{"compound": "Si (silicon)", "system": "Ga–C defect pair (Ga_Si–C_i), charge 0, spin 1/2, about C2v symmetry, nucleus: Si with 4 Si at 2.35 to 2.36 Å, 8.95 Å from the atom with the most spin, mean of 4 alike", "method": "DD-PBE0 on HSE06 geometries", "remark": "rough, as it's sensitive to the k-mesh; the isotropic part lacks core polarization", "isotropic ²⁹Si hyperfine coupling a [MHz]": -5.18, "axial ²⁹Si hyperfine coupling b (A∥ = a + 2b) [MHz]": -0.23}
{"compound": "neutral Au atom interacting with a second neutral Au atom in vacuum", "system": "lowest electronic state found, classical scattering by the repulsive part of the potential, Au striking Au at rest, by laboratory energy", "method": "scalar-relativistic r2SCAN", "remark": "not checked against measurements", "nuclear stopping cross section (at 200 eV) [eV Å²]": 593, "nuclear stopping cross section (at 600 eV) [eV Å²]": 1190, "nuclear stopping cross section (at 2000 eV) [eV Å²]": 2340, "nuclear stopping cross section (at 6000 eV) [eV Å²]": 4090}
{"compound": "polar o-phase (Pca21) Hf0.5Zr0.5O2 (011) film with 8 layers of metal ions and vacuum on both sides", "system": "polar axis c, Hf and Zr in alternate planes, 1×2 cell, with 1 × (F⁻ added on the positive face and O replaced by F on the negative face) per 75 Å² cell", "method": "one-shot HSE06 on r2SCAN+rVV10 orbitals and geometries", "remark": "not checked against measurements; the k-mesh can miss a band edge", "ionisation energy (polarization's positive face) [eV]": 7.66, "ionisation energy (polarization's negative face) [eV]": 7.87, "electron affinity (polarization's positive face) [eV]": 2.61, "electron affinity (polarization's negative face) [eV]": 2.82, "calculated band gap (counting any surface states) [eV]": 5.05}
{"compound": "R3m InGaZnO4 with 11.1% of the Ga atoms replaced by Al (1.4×10²¹ cm⁻³)", "system": "crystal with Ga and Zn in separate layers, periodic array of neutral dopants, at the undoped r2SCAN lattice, no spin-orbit coupling", "method": "LAK on r2SCAN geometries", "remark": "not checked against measurements", "calculated band gap of the undoped host [eV]": 1.981, "calculated gap between the doped cell's filled and empty bands (at the sampled k-points) [eV]": 2.030}